{"formula": "Cs11La13N2Se3S20", "sg": "Pm", "xc": "r2SCAN", "volume per atom [Å^3/atom]": 32}
{"formula": "AgV3", "sg": "P4/nmm", "xc": "r2SCAN", "volume per atom [Å^3/atom]": 15}
{"formula": "AgAu2Sc6Ga3O15", "sg": "Cm", "xc": "r2SCAN", "volume per atom [Å^3/atom]": 12}
{"formula": "CsN4TaW", "sg": "I-4", "xc": "r²SCAN+rVV10", "volume per atom [Å^3/atom]": 23}
{"formula": "Ni10PoSe2Ta2Te", "sg": "Amm2", "xc": "r²SCAN+rVV10", "volume per atom [Å^3/atom]": 16}
{"formula": "Cu12Ge6PbSe24Zn5", "sg": "C2", "xc": "HSE06", "volume per atom [Å^3/atom]": 23}
{"formula": "Al4BaSi2Zn", "sg": "P4/mmm", "xc": "PBEsol", "volume per atom [Å^3/atom]": 20}
{"formula": "GeMg11S4Se8", "sg": "R-3m", "xc": "r2SCAN", "volume per atom [Å^3/atom]": 20}
{"formula": "Cd4(NO3)F7", "sg": "Pcca", "xc": "HSE06+D3", "volume per atom [Å^3/atom]": 13}
{"formula": "AgAuPt4", "sg": "P3m1", "xc": "r2SCAN", "volume per atom [Å^3/atom]": 16}
{"formula": "N6Pb2Sc5Zr2", "sg": "P6_3/mmc", "xc": "r²SCAN+rVV10", "volume per atom [Å^3/atom]": 14}
{"formula": "InLa3Se6", "sg": "Cmc2_1", "xc": "r²SCAN+rVV10", "volume per atom [Å^3/atom]": 30}
{"formula": "Hf3Li2Mg2N6", "sg": "P3m1", "xc": "r2SCAN", "volume per atom [Å^3/atom]": 12}
{"formula": "Ca2Cu2Sn3", "sg": "Cmcm", "xc": "r²SCAN+rVV10", "volume per atom [Å^3/atom]": 23}
{"formula": "Cu2SSiTe3Zn", "sg": "Cm", "xc": "r2SCAN", "volume per atom [Å^3/atom]": 24}
{"formula": "BaLaO8Y4", "sg": "Pmc2_1", "xc": "r2SCAN", "volume per atom [Å^3/atom]": 15}